monoclinic cobalt metavanadate (space group #14)
functional: r2SCAN+U shifted to the HSE06 gap
refractive index n_b at 589 nm: 2.61
589 nm refractive index along an indicatrix axis inclined at 16° to a: 3.03
refractive index at 589 nm at 44° to the c axis: 3.10

triclinic C13H9CdN5S5 (space group #2)
functional: r2SCAN+rVV10
calculated volume deformation potential of the minimum direct band gap: -0.49 eV
bulk modulus: 9.8 GPa

orthorhombic Ba1 Ca1 Ga1 Ge1 (space group #38)
functional: DFT-r2SCAN
Bader volume averaged over Ba sites: 31.2 Å3
Bader volume averaged over Ca sites: 17.7 Å3
Bader volume averaged over Ga sites: 36.9 Å3
Bader volume averaged over Ge sites: 37.4 Å3

Am2Ru2O7 (space group Fd-3m)
functional: DFT-r2SCAN
average volume per atom: 12.4 Å³/atom

NaZn13-type LaCu13
functional: DFT-r2SCAN
calculated electronic band gap: 0.00 eV

hexagonal Ir6 Mo1 Rh1 (space group #187)
functional: DFT-r2SCAN
bulk modulus: 357 GPa

monoclinic Ca2 Cd1 Cl8 Pb1 (space group #10)
functional: r2SCAN+rVV10
m_e* along b: 1.2 m_e
m_e* at 5° from [10−1]: 1.5 m_e
m_e* at 7° from [101]: 3.4 m_e

Sr2PbCl6 (space group P42/mnm)
functional: r2SCAN+rVV10
electric field gradient V_zz at Sr: 2.60 ×10²¹ V/m²
quadrupole asymmetry parameter for strontium: 0.66
Sr NQCC (absolute value): 19.1 MHz
highest Sr NQR frequency: 3.08 MHz
electric field gradient V_zz at Pb: 5.76 ×10²¹ V/m²
quadrupole asymmetry parameter for lead: 0.64

BaMgBi3 (space group Pbcm)
functional: r2SCAN+rVV10
enthalpy of formation: -0.54 eV per atom

monoclinic Cl6 In1 K3 (space group #14)
functional: DFT-HSE06
calculated E_g^dir: 5.02 eV
calculated SOC-corrected band gap: 5.02 eV

Ba2AuIn3Sn4 (space group P-4m2)
functional: DFT-r2SCAN
enthalpy of formation: -0.47 eV per atom

trigonal Fe1 In1 Ir1 O6 (space group #163)
functional: r2SCAN+U
d_NN(Ir–O): 1.93 Å
d_NN(Fe–O): 2.05 Å
d_NN(In–O): 2.14 Å